First-principles data

trigonal ZrPdAs (P31m, #157), substitutional Ti on the Zr site, substituted fraction x = 1/9
functional: rev-vdW-DF2
remark: doubtful: it includes the strain energy of another functional's geometry
energy of substitution: 0.67 eV

cubic RhZnSb (F-43m, #216), substitutional Bi on the Sb site, substituted fraction x = 1/8
functional: rev-vdW-DF2
remark: doubtful: it includes the strain energy of another functional's geometry
energy of substitution: 0.55 eV

tetragonal BaAg2Sn2 (I4/mmm, #139), substitutional Rb on the Ba site, substituted fraction x = 1/5
functional: PET-MAD-S 1.6 (machine-learned potential)
energy of substitution: 1.91 eV

trigonal WVS3Te (P3m1, #156), substitutional P on the S site (site 5 of 6), substituted fraction x = 1/18
functional: r²SCAN
remark: doubtful: it includes the strain energy of another functional's geometry
energy of substitution: 1.15 eV

W3MoSe3Te5 (P3m1), Pt substituting for W (next to 6 Se), 1 in 9
functional: r²SCAN
remark: doubtful: it includes the strain energy of another functional's geometry
energy of substitution: 2.27 eV

double perovskite Ba2CoMoO6, substitutional W on the Mo site, substituted fraction x = 1/4
functional: r²SCAN
remark: doubtful: the cells may differ in a second way, such as a distortion that only some of them made, so their differences needn't come from the stated change
energy of substitution: -1.30 eV

thortveitite-type Sc2Ge2O7 (C2/m), Re substituting for Ge, 1 in 6
functional: rev-vdW-DF2
remark: doubtful: it includes the strain energy of another functional's geometry
energy of substitution: 3.44 eV

Hf4AuGaN2 (P-6m2), Ge substituting for Ga, 1 in 4
functional: r²SCAN
energy of substitution: -0.02 eV

V3Mo8 (C2/m), Nb substituting for V (site 2 of 2), 1 in 9
functional: PBEsol
energy of substitution: 0.18 eV

BiNbO4 (P-1), Si substituting for Bi (6-fold site), 1 in 4
functional: HSE06
energy of substitution: -1.03 eV

tetragonal Sr2Pt3Al4Ge (P-4m2, #115), substitutional Zn on the Ge site, substituted fraction x = 1/4
functional: HSE06
remark: doubtful
energy of substitution: 0.14 eV

orthorhombic Ca2MgZn4Al3 (C222, #21), substitutional Ge on the Al site (5-fold site), substituted fraction x = 1/9
functional: HSE06
remark: doubtful: it includes the strain energy of another functional's geometry
energy of substitution: -0.56 eV

delafossite CuInO2, substitutional Ni on the In site, substituted fraction x = 1/7
functional: PBEsol
energy of substitution: 2.28 eV

cubic Zr2AgS4 (Fd-3m, #227), substitutional N on the S site, substituted fraction x = 1/32
functional: r2SCAN-L
remark: doubtful: it includes the strain energy of another functional's geometry
energy of substitution: 0.29 eV

SrYCuS3 (Cmcm), As substituting for S (5-fold site), 1 in 18
functional: r²SCAN
energy of substitution: 2.96 eV

cubic Fr2AgBiI6 (Fm-3m, #225), substitutional Sn on the Bi site, substituted fraction x = 1/4
functional: PET-MAD-S 1.6 (machine-learned potential)
energy of substitution: -0.29 eV